ZnTe (zinc telluride), Sn dopant on a Zn site, net spin 1 μB at charge +1 and 0 μB at charge 0
functional: r2SCAN
remark: such energies were too low in their lab check
vertical emission energy for radiative electron capture at charge state +1: 0.76 eV
vertical photoionisation energy for electron release from charge state 0: 1.24 eV
vertical luminescence energy for valence-band hole capture, initial defect charge 0: 0.56 eV
E_abs for hole photoemission to the valence band from q = +1 (vertical): 1.04 eV

amorphous SiO₂ surface with 4.1 fluorine atoms per square nanometer, etch step (*O)2SiF2 + HF(g) + H2O(g) → (*O)SiF3 + *OH + H2O(g) (HF breaking the Si-O back bond, with H2O as the proton's relay; once the site has reacted with 1 HF), at the Si that starts bonded to F at 1.56, F at 1.57, O at 1.60 and O at 1.60 Å, whose 1.60 Å bond breaks, 1.45 nm² cell
functional: HSE06-D3(BJ)//r2SCAN+rVV10 with a ωB97M-V cluster correction
remark: r2SCAN+rVV10 missed its lab check on barriers; a barrierless path may exist; a higher saddle may lie on the way; one patch of a glass that a learned potential made; one site of one small amorphous model; the saddle covers only a later part of the step; the saddle covers only part of the step; the surface is metastable, as it has a lower form
E_a,rev (from adsorbed products): 0.47 eV

ferroelectric LiTaO3 in R3c, Re on Ta's site
functional: r2SCAN with HSE06 band edges
remark: spin-orbit coupling matters here, and is left out; a charge may not be stable; less sure for a partly filled d or f shell; the host's gap is unsure
trap level E_t − E_v (−2/−1): 4.98 eV
trap depth E_c − E_t (−2/−1): 0.46 eV
trap level E_t − E_v (−4/−2): 5.18 eV
trap depth E_c − E_t (−4/−2): 0.25 eV

aqueous conversion of [Bi(NO3)2(H2O)4]⁺ (distorted dodecahedral, singlet, ligand bound by 4 O) to [Bi(NO3)2(H2O)5]⁺ (dodecahedral, singlet, ligand bound by 3 O), balanced by liquid water; ligand, in any protonation state: nitrate
functional: ωB97M-V/SMD//B3LYP-D4 with no outer waters
remark: not checked against measurements
standard free energy change ΔG° at 25 °C: 5.1 kJ mol⁻¹

H/Ge(111) at a coverage of one H on every top-layer Ge atom, etch step (*Ge)2GeF2 + H2O(g) → (*Ge)GeF2(OH) + *GeH (H2O breaking the Ge-Ge back bond; once the site has reacted with 1 HF), 1.25 nm² cell
functional: r2SCAN+rVV10
remark: this method missed its lab check on barriers
E_a (from the adsorbed state): 1.50 eV
E(TS) − E(separated reactants): 1.14 eV
reverse barrier: 0.97 eV

oxidation of the Si-H bond of Si(OH)-H on an edge of an H-saturated ten-atom Si cage, a cluster model of the (100) silicon face, by H₂O₂ in aqueous HCl, 3 further explicit waters, etchant at 1 mol/L, its parts already together, an alternative to the lowest path found, one-step oxidation
functional: ωB97M-V/SMD//B3LYP-D4
remark: this method missed its lab check; probably too high, as this functional overestimates saddles with a long O-O bond
ΔG‡(25 °C, largest rise from reactants or any earlier minimum): 115.0 kJ mol⁻¹

reaction of the HF₂⁻ anion with Sn(OH)₂F–OSn(OH)₃ (model compound for SnO₂) that cleaves the Sn–O linkage in water, 3 further explicit waters, etchant at 1 mol/L, a path on which the metal first binds the new group
functional: r2SCAN-D4/SMD//B3LYP-D4
remark: this method missed its lab check; the change with temperature is unreliable; the metal has fewer neighbors than in many solids, so may react far more easily than its film; the metal may hold too few waters; ωB97M-V's barriers on metals are below measured ones; forms with a further bridge, which can be much lower, were left out
log10 of the pseudo-first-order Eyring rate constant per bond in s⁻¹ at 80 °C and 1 mol/L etchant: 1.0

amorphous indium gallium oxide with an atomic In:Ga ratio of 1:5, Ga atom (bonded to 5 O; to 4 O without the defect; 3.76 Å from the defect) at an O vacancy with two H 4.0 and 5.8 Å away (charge +2; as one H on metal and a hydroxyl; the missing O was bonded to 3 Ga; the metals nearest to the vacant site are Ga at 2.1 Å, Ga at 2.2 Å, Ga at 2.6 Å, Ga at 2.8 Å and Ga at 3.0 Å)
functional: LAK on r2SCAN geometries
remark: such values missed their lab check; a learned potential made the glass; includes a lasting rearrangement of the glass
⁷¹Ga quadrupole coupling constant (C_Q): 16.2 MHz

O-site Cl dopant in amorphous InGaZnO (In/Ga/Zn = 2/1/2), at an O site originally bonded to Ga at 1.82 Å, In at 2.17 Å, In at 2.27 Å, In at 2.31 Å
functional: HSE06 (relaxed in HSE06)
remark: a learned potential made the glass; not checked against measurements; one site in one model
Fermi level, counted upwards from the conduction band minimum, at which the ion takes two electrons and parts into a neutral O vacancy and a distant ion (charge +1): 0.57 eV

GaN (gallium nitride), Au dopant on a Ga site, charge 0, spin 1, about Cs symmetry, nucleus: Ga with 4 N at 1.93 to 1.95 Å, 3.34 Å from the atom with the most spin
functional: HSE06
remark: the ground state is unsure
⁶⁹Ga nuclear quadrupole coupling eQV_zz/h: 6.40 MHz
quadrupolar asymmetry parameter η_Q: 0.17
∫(ρ↑ − ρ↓) dV over the atom's Voronoi cell: 0.001 electrons
s-orbital spin population in the atom's PAW sphere: -0.002 electrons
net p-electron spin within the atom's projector augmented-wave sphere: -0.002 electrons
d-orbital spin population in the atom's PAW sphere: 0.005 electrons

amorphous InGaZnO₄ slab bearing 6.9 OH per square nanometer of surface, band of the antisymmetric C-H stretch of CH3 bonded to C (4 modes per cell) at the reacting site before the step O-H* + O-SiH2(NEt2)* → (O)2SiH2* + HNEt2 (earlier: SiH2(NEt2)2 binds at O-H and loses NEt2 as HNEt2), 1.2 nm² cell
functional: PBEsol
remark: not checked against measurements; one small patch, and a learned potential made the glass
infrared intensity I_⊥ (per cell, field perpendicular to the surface plane): 28 km/mol

amorphous Si2N2O with 1.7 NH2, 3.4 OH and 3.4 NH per nm², N atom (bonded to 2 C and Hf; accepting an H bond from N; one of 4 alike) of intact adsorbed Hf(NMe2)4, coverage 0.85 per nm²
functional: r2SCAN ΔSCF on r2SCAN+rVV10 geometries
remark: its lab check passed, but had no case like this; one small patch, and a learned potential made the glass; the surface is metastable, as it has a lower form
E_B(N 1s) (adsorbate-free surface E_vac = 0, calibrated to one experimental line): 402.51 eV
XPS chemical shift of N 1s from the substrate component: 0.32 eV
N 1s initial-state shift vs. the substrate line: 0.28 eV
final-state relaxation term in BE(N 1s) − BE(substrate N 1s): 0.04 eV

a shorted capacitor of polar (Pca21) ZrO2 (001) between Ti-ended TiN(111) electrodes, 8 cation planes thick, rock-salt TiN strained to fit the film, abrupt single-domain model, polarization counted from cubic fluorite, with 1/2 O removed and 1/2 F added for each outermost cation at its top interface, at the bottom electrode
functional: LDA on r2SCAN+rVV10 geometries
remark: the same calculation in r2SCAN+rVV10 missed its lab check; a band edge is near the Fermi level in r2SCAN+rVV10, so carriers may spill into the film; electrons in the film probably pin an interface's barrier; includes any change in the interface's bonding
change in electron Schottky barrier height on polarization reversal (P away from minus toward the electrode): 0.46 eV

pristine Si(001)(2×1), band of the bend of SiH bonded to three Si (the lower in wavenumber of 2 such; one mode per cell) at the reacting site after the step BH3(g) → BH2* + H* (at the two atoms of one dimer (bare Si and bare Si)), 2.4 nm² cell
functional: r2SCAN+rVV10
remark: not checked against measurements; the product may have lower forms
infrared intensity I_⊥ (per cell, field perpendicular to the surface plane): 0.3 km/mol

Al₀.₂₅Ga₀.₇₅N capped with SiO₂ on its polar surfaces, added F atom (bonded to 1 Al at 1.67 Å; 0.8 Å into the amorphous SiO2 from the interface at the metal face (0001) of Al0.25Ga0.75N) at a Ga dangling bond (backed by three N) with added F (charge 0; at the interface at the metal face (0001) of Al0.25Ga0.75N) in a stack
functional: HSE06 ΔSCF
remark: atoms' shifts narrowly missed their lab check; one small model of the interface; the passivant doesn't stay bonded at the defect; the defect has rebonded away from its first site
F 1s core-level energy below the Al₀.₂₅Ga₀.₇₅N valence band maximum, with one-point calibration to experiment: 681.83 eV

SiHF₃* → SiHF₂* + F* on the Si-terminated Mo₅Si₃(110) surface
functional: RPBE//rev-vdW-DF2
remark: the reactant is unbound in this method, so this means little
forward barrier E_a,fwd, referenced to the adsorbed reactant: 1.13 eV

amorphous In-Ga oxide (In:Ga = 2:1), O atom (bonded to 3 Ga; 3.86 Å from the defect) at interstitial H (charge +1; as a hydroxyl; nearest metals In at 2.5 Å, Ga at 2.6 Å, In at 2.6 Å, Ga at 2.8 Å and In at 2.8 Å)
functional: r2SCAN
remark: such values missed their lab check; a learned potential made the glass; the sign means little, as η is near 1
electric quadrupole coupling constant C_Q of the O-17 nucleus: -2.34 MHz
η_Q: 0.96

h-BN in P63/mmc, Al on B's site next to Si on B's site, at the measured lattice, charge +1, atom: Si with 4 N at 1.63 to 1.98 Å, part of the defect
functional: PBEsol ΔSCF on r2SCAN geometries
remark: such values missed their lab check; the frozen core may make Si's shifts 10 to 20% too large
Si 2p core-level shift with respect to Si_B in the +1 charge state: -0.35 eV

VN (vanadium nitride) in P6̄m2, Zn diffusing by the vacancy mechanism, on N's site, paired with a vacancy of N
functional: r2SCAN
remark: a structure wasn't relaxed in its final electronic state
zinc Bader net charge in the minimum-energy state: -0.60 e
m_Zn, lowest-energy state: 0 μB
ΔV_rel (ground state): 11.7 Å3
shortest Zn-V distance in the lowest-energy state: 2.17 Å
shortest Zn-N distance in the lowest-energy state: 2.56 Å

single Nb adatom on the Rh(100) surface
functional: r2SCAN+rVV10
remark: the adatom is metastable, as it's lower once it enters or rearranges the surface; the program warned about an electronic state
shortest interatomic distance to Rh at the equilibrium adsorption site (lowest in energy): 2.41 Å
height h at the preferred adsorption site, above the top atom of the clean surface: 1.55 Å
net atomic charge from Bader analysis at the most stable site: 1.14 e
Hirshfeld spin moment (absolute value) of the adsorbed atom at its global-minimum adsorption site: 0.00 μB

hydroxylated m-HfO₂(1̄11) with terminal and bridging OH coverages of 2.3 and 2.3 nm⁻², Si atom (bonded to 2 F, and to O and Hf of the surface) of intact adsorbed SiF2, coverage 0.76 per nm²
functional: PBEsol ΔSCF on r2SCAN+rVV10 geometries
remark: not checked against measurements
Si 2p3/2 CLS relative to Si coordinated to 2 F in an isolated SiF₂ molecule: -3.16 eV

CuAu-I ordered InGaAs₂ in P4̄m2, Ru dopant on a Ga site, net spin 0 μB at charge +1 and 1 μB at charge 0
functional: HISS
offset ΔQ of the potential energy curve minima for charge states +1 and 0: 3.36 amu^½ Å
maximum atomic displacement between charge states +1 and 0: 0.15 Å

reaction Si3H8* → SiH3SiH2* + SiH3* on Si-terminated IrSi(011) (axes b < a < c) precovered with 5.1 F per nm², 1.57 nm² cell
functional: optB88-vdW//rev-vdW-DF2
remark: the same calculation in rev-vdW-DF2 missed its lab check on clean surfaces' barriers; a bond is so stretched that an adsorbate may be little more than its pieces; the surface itself rearranges; only an estimate, as no saddle converged; further bonds break past the saddle
reverse barrier height, E_b,rev, from products at infinite separation on the surface: 2.78 eV

amorphous indium gallium zinc oxide with an atomic ratio of In:Ga:Zn = 1:2:1, O atom (bonded to 3 In and 1 Ga at 1.97 to 2.27 Å), defect-free, quenched sample 8
functional: HSE06 on r2SCAN geometries
remark: such values missed their lab check; a learned potential made the glass
electric quadrupole coupling constant C_Q of the O-17 nucleus: -2.35 MHz

GaAs (gallium arsenide), complex formed by a Zn dopant on a Ga site and the As vacancy, net spin 1 μB at charge -1 and 0 μB at charge -2
functional: DD-r2SCAN
remark: one charge is never the lowest (negative U); such values missed their lab check
E_rel (q = -1, from the q = -2 geometry): 0.42 eV
E_rel (q = -2, from the q = -1 geometry): 0.51 eV

Sr adatom on suspended single-layer 1H-MoS₂ with a single Nb_Mo substitution
functional: r2SCAN+rVV10
remark: not checked against measurements
cross-layer diffusion barrier starting at the landing site: 9.57 eV

amorphous gallium zinc oxide with an atomic Ga:Zn ratio of 2:1, O atom (bonded to 2 Ga and 1 Zn; 2.73 Å from the defect) at interstitial H (charge +1; as a hydroxyl; nearest metals Ga at 2.3 Å, Zn at 2.5 Å, Zn at 2.5 Å, Ga at 2.9 Å and Ga at 3.1 Å)
functional: r2SCAN
remark: such values missed their lab check; a learned potential made the glass
electric quadrupole coupling constant C_Q of the O-17 nucleus: 5.08 MHz
η_Q: 0.83

a 6-layer stack of MoS2 in AbA BcB AbA CaC BcB CaC stacking, sites lettered from the bottom, anions in capitals
functional: HSE06 on r2SCAN+rVV10 geometries
remark: not checked against measurements
VBM at Γ relative to the vacuum level above: -5.692 eV
fraction of the VBM probability density in layer 1 from the bottom: 9 %
fraction of the VBM probability density in layer 2 from the bottom: 37 %
fraction of the VBM probability density in layer 3 from the bottom: 35 %
fraction of the VBM probability density in layer 4 from the bottom: 15 %
fraction of the VBM probability density in layer 5 from the bottom: 4 %

W in Im-3m, free-standing 1.12 nm thick (110) film, 5 atomic layers, with 7 N atoms/nm² adsorbed in an ordered layer on the top face, 300 K, current along [001]
functional: r2SCAN
remark: not checked against measurements
width-normalized ballistic conductance: 12.3 G₀/nm
G_ballistic/A: 0.852 ×10¹⁵ S/m²
specific ballistic conductance (G/A) divided by its bulk value: 0.973
σ/σ_bulk (same constant τ): 0.649
ballistic conductance ratio G/G_clean (same crystallographic direction): 0.699

interstitial C at the asymmetric 61.9° grain boundary (1 -5 5)/(-7 -1 1) (Σ17) in fluorite CoSi2, site ranked 76 of 107 from the most stable by a learned potential, 0.99 solute atoms per nm²
functional: RPBE
remark: not checked against measurements; may depend on the cell's size
segregation energy E_seg referenced to the lowest-energy site in bulk CoSi₂ (negative = favorable): 0.92 eV

hydroxylated β-Ga2O3(010), with 5.8 terminal OH and 5.8 bridging OH per nm², Ti atom (in C6H18N3Ti; bonded to 3 N, and to 3 O of the surface) of the adsorbed product of the step O-H* + Ti(NMe2)4 → O-Ti(NMe2)3* + HNMe2, coverage 0.73 per nm²
functional: r2SCAN ΔSCF on r2SCAN+rVV10 geometries
remark: its lab check passed, but had no case like this; its calibration, in a metal, may not carry over; the product may have lower forms; less sure for a transition metal in a compound
E_B(Ti 2p3/2) (adsorbate-free surface E_vac = 0, calibrated to one experimental line): 461.62 eV

otherwise clean Si0.25Ge0.75(001)-2×1, band of the Si-H stretch of SiH bonded to two Ge and Si (one mode per cell) at the reacting site before the step Cl* + H* → HCl(g) (at neighbouring atoms of two dimers in one row (Si-Cl and Si-H)), 2.5 nm² cell
functional: rev-vdW-DF2
ν̃_harm: 2089 cm-1